Computed values

[r2SCAN+U] Li6BaHf2Ti6O20 in R-3: density = 4.88 g/cm³, energy above competing phases = 76 meV/atom